DFT results

Compound, Space group, Case, Theory, Remark, Formation energy [eV]
Sc4NiIn3, P4/mmm, "neutral Sc-on-In antisite (site 2 of 2), 32-atom cell, from the pure elements", DFT-PBEsol, -, 0.92
AuC₂SiTa₄, P6̄m2, "neutral carbon-site vacancy (V_C), pure-element reservoirs, 32-atom supercell", DFT-r2SCAN, -, 2.59
sodium thallium iron oxide Na₂TlFeO₄, P2/m, "neutral oxygen-site vacancy (V_O) (6-fold site), pure-element reservoirs, 32-atom supercell", DFT-PBEsol, -, 2.03
Nb₂VPd₉ intermetallic, P4/mmm, "neutral boron in an interstitial position (Bᵢ), pure-element reservoirs, 24-atom supercell", PET-OMat-S (machine-learned potential), -, 0.94
WMoRu5Co, Amm2, "neutral W-on-Mo antisite, 32-atom cell, from the pure elements", DFT-PBEsol, -, -0.03
IrCu₇ intermetallic, Fm3̄m, "neutral carbon in an interstitial position (Cᵢ), 32-site supercell, μ_Cu at the Cu-rich limit", DFT-HSE06, doubtful: it includes the strain energy of another functional's geometry, 1.66
Ag₂Fe₂O₅S₂Sr₃, I4/mmm, "neutral iron-site vacancy (V_Fe), pure-element reservoirs, 28-atom supercell", SOGGA, not the ground state; doubtful: it includes the strain energy of another functional's geometry, 2.17
barium cadmium hydride Ba₂CdH₆, I4/mmm, "neutral barium-site vacancy (V_Ba), pure-element reservoirs, 45-atom supercell", DFT-PBEsol, -, 5.41
HfPdCu, P4/nmm, "neutral H interstitial, 24-atom cell, from the pure elements", DFT-HSE06, doubtful: it includes the strain energy of another functional's geometry, 0.23
MgRh3B, Amm2, "neutral B interstitial, 30-atom cell, from the pure elements", DFT-PBEsol, -, 0.01
Al₃AsPSb, C222, "neutral phosphorus on the arsenic site (P_As), pure-element reservoirs, 72-atom supercell", DFT-r2SCAN, -, -0.13
B4P2AsSb, P-4m2, "neutral As vacancy, 32-atom cell, from the pure elements", vdW-DF2, -, 4.41